Computed values

compound	space group	system	method	remark	result
tetragonal MgPdGa$_6$	P4/mmm, #123	-	MACE-MPA-0 (machine-learned potential)	-	shear modulus (Hill average) 7.20 GPa; Young's modulus (Hill average) 20.72 GPa; elastic constant C11 59.80 GPa; elastic constant C12 46.45 GPa; elastic constant C13 56.20 GPa; elastic constant C33 100.5 GPa
B2 WMo	Pm$\bar{3}$m, #221	(001) biaxial strain, ε = +1.5%	r²SCAN	-	volume 16.0 Å³/atom
tetragonal MoCSi	I4mm, #107	(001) biaxial strain, ε = -1.6%	GGA-PBE	-	density of states within about 0.2 eV of the Fermi level 0.455 states/eV per atom; mean Fermi velocity 4.706 10⁵ m/s; energy relative to the unstrained cell 5.421 meV/atom; mean in-plane stress, positive in tension -4.446 GPa
Zn2CdTe3	Cmc21	-	MACE-MPA-0 (machine-learned potential)	without LO-TO splitting	highest zone-center phonon 166 cm-1
Ge$_2$SSe	-	freestanding sheet, uniaxial strain of +4% parallel to the shortest primitive vector, no Poisson relaxation	HSE	-	ionization potential 5.02 eV
cubic Mn$_2$Co$_2$OF$_6$	Fd$\bar{3}$m, #227	-	PBE+U	-	formation energy -2.39 eV/atom
orthorhombic HfSnO$_4$	Cmmm, #65	(100) biaxial strain, ε = +1.6%	DFT-LDA	-	electron effective mass 0.34 m_e
orthorhombic SnCSi$_2$O$_8$	Pmmm, #47	-	HSE06@PBE	-	computed smallest direct gap 2.181 eV